Simulation summary

| formula | system | theory | remark | result |
|---|---|---|---|---|
| Mo(NH3)(CO)4(ads) on β-Mo2N(001) (Mo/N-term.) | - | r2SCAN+rVV10//rev-vdW-DF2 | the same calculation in rev-vdW-DF2 missed its lab check | formation energy with Mo(s), CH4(g), H2O(g), NH3(g) and H2(g) as reference species 4.04 eV |
| interstitial oxygen in amorphous In2O3 | at a site where it rests at charge 0 as a peroxide ion, with O bonded to In at 2.22 Å, In at 2.28 Å, In at 2.34 Å, and O bonded to In at 2.15 Å, In at 2.51 Å, Fermi level at the conduction band minimum, against ½O2 | DD-PBE0 | a learned potential made the glass; not checked against measurements, and a related check on crystals missed; a single hole may be bound too weakly; one site in one model | energy of formation for charge state -1 0.01 eV |
| a vacancy of Mo in amorphous MoN | mean over sites | RPBE on r2SCAN geometries | not checked against measurements; a learned potential made the glass; sites were chosen for an easy hop of the host's atom | vacancy formation energy relative to bulk Mo 1.34 eV |
| adsorbed Ti(CH3)(NH3)Cl3 on N/Ti-terminated TiN(100) | - | RPBE//rev-vdW-DF2 | the same calculation in rev-vdW-DF2 missed its lab check | formation energy with Ti(s), CH4(g), HCl(g), NH3(g) and H2(g) as reference species -4.89 eV |
| atomic B adsorbed on Rh(111) precovered with 23.8 B per nm² | 1.01 nm² cell | RPBE//rev-vdW-DF2 | the same calculation in rev-vdW-DF2 missed its lab check on clean surfaces; the surface itself rearranges; the layer has a lower arrangement that the search missed | E_form using BH3 gas and H2 gas as references -1.68 eV; adsorption energy difference from the bare surface (positive if weaker) -0.73 eV |
| CH3C(C)C adsorbed on the Ir(111) surface | - | r2SCAN+rVV10//rev-vdW-DF2 | the same calculation in rev-vdW-DF2 missed its lab check | E_form using CH4 gas and H2 gas as references 4.40 eV |
| fluorine interstitial (F_i) in a-InGaZnO4 quenched at a rate of 3 K/ps | site where it relaxes to a fluoride ion in the -1 charge state, F coordinated to Ga (2.07 Å) and In (2.12 Å), Fermi level at the CBM, relative to ½F2 | HSE06 (relaxed in HSE06) | a learned potential made the glass; not checked against measurements; one site in one model | energy of formation for charge state -1 -3.12 eV |
| an interstitial N2 molecule in amorphous In-Zn oxide (In:Zn = 5:1) | at a site beside a void where it rests at charge 0 as an N2 molecule, with N bonded to In at 2.63 Å, and N bonded to In at 2.62 Å, Fermi level at the conduction band minimum, against N2 gas | HSE06 | a learned potential made the glass; not checked against measurements; without dispersion; one site in one model | energy of formation for charge state 0 1.89 eV |